Simulation summary

compound & case & theory & remark & reaction energy (from the separated reactants to the adsorbed products) [eV] & reaction energy (from the separated reactants to the separated products) [eV] \\
\hline
amorphous HfO2 surface with an OH density of 6.7 nm⁻² & reaction [C4H9S]* + ZrCp(NMe2)3 → NMe2* + [C4H9S]Zr(C5H5)(NMe2)2 (ZrCp(NMe2)3 = (cyclopentadienyl)tris(dimethylamido)zirconium) at a full inhibitor layer of butanethiol (bound by BuSH + OH* → C4H9S* + H2O; 3.3 per nm²), 1.19 nm² cell & rev-vdW-DF2//r2SCAN+rVV10 & not checked against measurements; one patch of a glass that a learned potential made & -0.34 & 0.30 \\